ZrSeS2 (space group Pm, #6) | PET-OMAD-S+D3(BJ) (machine-learned potential) | shear modulus (Hill average): 24.46 GPa | Young's modulus (Hill average): 62.51 GPa | Poisson's ratio (Hill average): 0.278
ordered RbCl0.5Br0.5 (space group P4/mmm, #123), (110) facet, d_slab = 14.5 Å | PBEsol | electron affinity: 1.37 eV